With RPBE//rev-vdW-DF2, we obtain for Mo((CH3)3CN)2(N(CH3)2)2* → Mo(CH3C(CH2)(CH3)N)((CH3)3CN)(N(CH3)2)2* + H* on Mo(321) at an B precoverage of 16.2 nm⁻² (simulation cell of 1.67 nm² in the surface plane) (remark: the barrier may be far too high, as the path may not begin at the reactant's lowest pose) an E_TS − E(gas-phase reactant) of 0.56 eV.
Calculations on one impact of a neutral 25 eV He atom on Cl-terminated Si(100)-(2×1) (one Cl per dimer atom) (normal incidence at 0 K, aimed 0.1 Å off the highest Si, the path missing an Cl 1.9 Å above the top by 0.75 Å and a top-level Si by 0.10 Å, when the force on the projectile is largest) with PBEsol on r²SCAN geometries (remark: not checked against measurements; one trajectory, not a mean) yield a potential energy referenced to the undisturbed surface and a distant projectile of 16.91 eV.
Calculations on [Ag(C2HO4)(H2O)2] in water (distorted T-shaped, singlet, ligand bound by 1 carboxyl O, protonated at carboxyl O; ligand, in any protonation state: oxalate) with ωB97M-V/SMD//B3LYP-D4 with no outer waters yield an Ag–O(carboxyl) Wiberg bond index of 0.18, a lowest Ag–OH2 Wiberg bond index of 0.07 and a maximum Ag–OH₂ Wiberg bond index of 0.16.
With LAK on r²SCAN geometries, we obtain for P-4m2 Si3Ge with 7.5×10²⁰ Be atoms/cm³ occupying 6.25% of the Ge positions (ordered alloy, periodic dopants in charge state q = 0, undoped lattice parameters from r2SCAN, w/o SOC) (remark: not checked against measurements) a rigid-band E_V − E_F of the undoped host at the same hole density of 0.422 eV and a density of states at the Fermi energy for a rigid-band model of the pristine host with equal hole density of 6e+21 per eV per cm³.
Calculations on the reaction Cl(g) + H* → HCl(g) (abstraction by a radical) at a surface Si atom on (0001) face of 4H-SiC terminated by hydrogen (periodic cell with a 0.98 nm² cross section) with HSE06-D3(BJ)//r²SCAN+rVV10 with a ωB97M-V cluster correction (remark: not checked against measurements) yield a reaction energy from separated reactants to separated products of -0.44 eV, a pre-desorption reaction energy E_rxn (vs. separated reactants) of -0.63 eV and an energy of desorption of the volatile reaction product of 0.18 eV.
With r²SCAN ΔSCF on r²SCAN+rVV10 geometries, we obtain for a C atom (bonded to 3 H and C; one of 10 alike) of intact adsorbed bis(N,N'-diisopropylacetamidinato)magnesium on α-cristobalite SiO2(101) with 4.9 Q³ silanols/nm² (coverage = 0.61/nm2) (remark: its lab check passed, but had no case like this; at best metastable, as a reacted form is lower) a binding energy E_b of the carbon 1s level with respect to the vacuum level of the surface without adsorbates (calibrated to one measured line) of 290.04 eV.
With DFT-LDA, we obtain for Pca2₁ Hf0.5Zr0.5O2 with Ba on 6.25% and W on 6.25% of the cation sites (fully relaxed, single Hf14Zr14Ba2W2O64 SQS) (remark: not checked against measurements) a calculated energy band gap (counting any defect levels) of 2.36 eV.
With rev-vdW-DF2, we obtain for the band of the symmetric N-H stretch of hydrogen-bonded NH2 bonded to Si (one mode per cell) at the reacting site after the step N-H* + Si(nPr)(OMe)3 → N-Si(nPr)(OMe)2* + MeOH on (0001) surface of β-Si3N4 bearing 6.0 NH2 and 6.0 NH per square nanometer (lateral cell size 1.5 nm²) (remark: the product may have lower forms) an average bond length for the stretching mode of 1.024 Å.
Calculations on the Na(Al) defect in Al2SbAs (P-4m2, #115) (ordered alloy) with DD-RSH-CAM (remark: spin-orbit coupling matters here, and is left out; may be too deep) yield a (0/-) level relative to the valence band maximum of 0.34 eV, a (0/-) level's depth below the conduction band minimum of 1.08 eV, a (-/2-) level relative to the valence band maximum of 0.92 eV and a (-/2-) level's depth below the conduction band minimum of 0.50 eV.
With r2SCAN meta-GGA, we obtain for MgF2 (magnesium fluoride) (P42/mnm, #136) (rutile structure, uniaxial tensile stress along [100]) a smallest Christoffel matrix eigenvalue ρv² over all directions at 22.5% tensile strain of 14.3 GPa.
With r²SCAN ΔSCF on r²SCAN+rVV10 geometries, we obtain for a surface Cu atom (bonded to 8 Cu, and to S of the adsorbate; 0.1 Å above the adsorbate-free surface's top heavy atom; one of 2 alike) beside intact adsorbed EtSH on clean Cu(100) (coverage = 0.99/nm2) (remark: its lab check passed, but had no case like this) a binding energy of the Cu 2p3/2 photoemission line (zero at the Fermi level, calibrated using one measured line) of 932.76 eV, a Cu 2p3/2 binding energy shift relative to the substrate peak of -0.04 eV, a Cu 2p3/2 CLS in the initial-state approximation, relative to the substrate peak of -0.20 eV and a final-state contribution to the Cu 2p3/2 core-level shift relative to the substrate peak of 0.16 eV.
With r²SCAN+rVV10, we obtain for CoCp2 adsorbed on Si0.5Ge0.5(100), with OH on each dimer's Si and H on its Ge, on alternate sides of the row (adsorbed without dissociation, 0.82/nm²) (remark: one random arrangement of the alloy) a distortion energy of the surface on adsorption of 0.08 eV, an adsorbate contribution to the deformation energy of 0.02 eV, an adsorbate-surface interaction energy E_int at the adsorbed geometry of -0.87 eV and a nonlocal dispersion component of E_ads of -0.42 eV.
With RPBE at r²SCAN's lattice, we obtain for the (S(O) + Cu(Zn)) complex in zincite (zinc oxide) (charge +2, C1 symmetry, local vibrational mode: the 2nd highest of 3 found about its light atoms, in a phonon gap) (remark: its lab check passed, but had no case like this) a harmonic frequency ω of 294 cm-1.
With PBEsol on HSE06 geometries, we obtain for a Si vacancy (charge +1; spin moment 1 μB; 3.4 Å into the Si from the interface; nearest its centre are Si at 0.3 Å, Si at 2.2 Å and Si at 2.4 Å) in a stack of atomistic model 3 of SiO2 on the (001) surface of silicon (remark: atoms' shifts narrowly missed their lab check; one small model of the interface; atoms move off their sites; the defect has rebonded away from its first site) a defect-induced initial-state O 1s core-level shift for one atom 3.8 Å from the defect center of 1.19 eV, a defect-induced initial-state Si 2p binding-energy shift averaged over 4 atoms 3.8 Å from the defect center of 0.20 eV, a defect-induced initial-state O 1s core-level shift for one atom 3.9 Å from the defect center of 0.44 eV, an initial-state Si 2p core-level shift (CLS) in binding energy due to the defect for a single atom at 3.9 Å from its centre (lower in value of 2 inequivalent sites there) of 0.20 eV, a change in Si 2p binding energy on introducing the defect (initial-state model, single atom, higher in value of 2 kinds of site 3.9 Å from the defect centre) of 0.34 eV and a defect-induced initial-state Si 2p core-level shift for one atom 4.0 Å from the defect center of 0.16 eV.
Calculations on Mo3Si (trimolybdenum silicide) (Pm-3n, #223) (Cr3Si-type, uniaxial tension along [110], other stress components relaxed) with r2SCAN meta-GGA yield a lateral strain ε_lat parallel to [001] at 1% axial extension of -0.2 %, a lateral strain ε_lat parallel to [001] at 2.5% axial extension of -0.5 %, a lateral strain ε_lat parallel to [001] at 5% axial extension of -0.9 %, a lateral strain ε_lat parallel to [001] at 7.5% axial extension of -1.4 %, a lateral strain ε_lat parallel to [001] at 10% axial extension of -1.8 % and a lateral strain ε_lat parallel to [001] at 12.5% axial extension of -2.2 %.
Calculations on Ru migration by the interstitial mechanism in TiSi (Pnma) (axes b < c < a) with r2SCAN meta-GGA yield a net Bader charge of the Ru atom in the transition state of -1.43 e, a transition-state ruthenium magnetic moment of 0 μ_B, a transition-state relaxation volume of 23.1 Å³, a minimum Ru-Ti distance at the transition state of 2.05 Å and a minimum Ru-Si distance at the transition state of 2.24 Å.